First-principles data

Ca3Pt4Y (I4/mmm, no. 139) | r²SCAN+D3(BJ) | density of states within about 0.2 eV of the Fermi level 0.298 states/eV per atom
Co3SiTi2 (P-3m1, no. 164) | PBEsol+SOC | density of states within about 0.2 eV of the Fermi level 0.819 states/eV per atom | largest spin moment on one atom 0.938 μB | largest orbital moment on one atom, in size 0.036 μB
Cu6PtRh (P-6m2, no. 187) | TPSS | density of states within about 0.2 eV of the Fermi level 0.560 states/eV per atom
CuSe6V2 (C2/m, no. 12), keeping the CuNb2Se6 lattice | rev-vdW-DF2 | density of states within about 0.2 eV of the Fermi level 0.465 states/eV per atom
AgAuIn4Yb2 (Amm2, no. 38), -1.5% strain applied along the [010] axis | LDA (remark: doubtful) | density of states within about 0.2 eV of the Fermi level 0.338 states/eV per atom
InAlPSb (P3m1) | LDA | density of states within about 0.2 eV of the Fermi level 0.083 states/eV per atom
GaHfNi (P-62m, no. 189), +1% strain applied along the [0001] axis | WC | density of states within about 0.2 eV of the Fermi level 0.350 states/eV per atom
Co3Fe3Pt2 (Fmmm, no. 69), under biaxial strain of -1.5% in the (010) plane | HSE06 (remark: doubtful: the cells may be in different spin or electronic states, so their differences needn't come from the stated change) | density of states within about 0.2 eV of the Fermi level 0.345 states/eV per atom | spin polarisation near the Fermi level -55.39 % | largest spin moment on one atom 3.363 μB
HfSe6TaTi (P3m1, no. 156) | optB88-vdW | density of states within about 0.2 eV of the Fermi level 0.367 states/eV per atom
AlOSc3 (Pm-3m, no. 221), under biaxial strain of +3% in the (111) plane | r²SCAN+rVV10 | density of states within about 0.2 eV of the Fermi level 0.722 states/eV per atom
Sr3MgO (Pm-3m) | r²SCAN+rVV10 | density of states within about 0.2 eV of the Fermi level 0.708 states/eV per atom
As2BaZr (P63/mmc, no. 194), +1% biaxial (10-10) strain at constant perpendicular cell length | HSE06 | density of states within about 0.2 eV of the Fermi level 0.099 states/eV per atom